YAg2Pb2 in I4/mmm by WC => computed VBM–CBM gap 0.0 eV
Ti2Rh8Zn3InGa2 in I4/mmm by GGA-PBEsol => computed VBM–CBM gap 0.0 eV
TiTa2Al2 in P4/mbm by r²SCAN+SOC => computed VBM–CBM gap 0.0 eV
10H-zinc sulfide, shear strain of +1.5% between the [11-20] and [1-100] directions by HSE => computed VBM–CBM gap 3.4 eV [experiment: ZnS (phase not stated): band gap 3.8 eV (n-type)]